Ta6In5 [P63/mmc] was studied in SevenNet-0 (machine-learned potential), where its formation enthalpy equals 0.2 eV/atom.

NbTiSi4 [F222, #22] was studied in DFT-PBEsol, where its a-axis lattice constant equals 4.780 Å, its lattice constant b equals 8.247 Å, its unit cell dimension c equals 8.578 Å, its mass density equals 4.971 g/cc, its mean nearest-neighbour distance equals 2.534 Å and its mean Nb–neighbor distance (10 nearest neighbors) equals 2.683 Å.

Within PET-OMat-S (machine-learned potential), Sc_Hf in cubic Laves phase Zn2Hf (substituted fraction x = 1/8) is found to have an energy of substitution of -0.2 eV.

NiFeBa4O8 [Pc, #7] was studied in DFT-PBEsol, where its average DOS within approximately ±0.4 eV of the Fermi level equals 0.382 states/eV per atom, its electron spin polarization in an energy window around EF equals 35.40 % and its highest spin magnetic moment among all atomic sites equals 2.762 Bohr magnetons.

Ni2CoSi6 [P-3m1, #164] was studied in MS2, where its average DOS within approximately ±0.4 eV of the Fermi level equals 0.173 states/eV per atom.

Within r²SCAN+D3(BJ), SnSTe [P3m1] is found to have a formation enthalpy of -0.3 eV/atom.

Within PET-OMat-S (machine-learned potential), chalcopyrite MgSiP2 is found to have an elastic constant C44 of 51.03 GPa, a Poisson's ratio νH in the Hill approximation of 0.294, a polycrystalline longitudinal sound velocity of 7.129 km s⁻¹, a transverse wave speed cT in a polycrystalline solid of 3.849 km s⁻¹ and a Debye temperature derived from elastic moduli of 462.3 K.

K substituting for Na in NaMo3Se3 [P63/m] (1 in 4) was studied in PET-MAD-S 1.6 (machine-learned potential), where its energy of substitution equals -0.5 eV.

Within DFT-PBEsol, Cd2P3I [C2/c, #15] is found to have a mean I–neighbor distance (4 nearest neighbors) of 3.106 Å.

Within DFT-PBE, the (11-20) facet of NiFeMn [P3m1, #156] (3.7 Å thick layer) (remark: doubtful) is found to have a WF of 4.4 eV.

Within HSE06@PBE, Sn3GeHfSiN8 [Pm, #6] is found to have a calculated band gap Eg of 2.1 eV.

Within HSE06@PBE, the (010) facet of orthorhombic CaCl2 [Pnnm, #58] (6.5 Å thick layer) is found to have an ionization potential of 8.8 eV.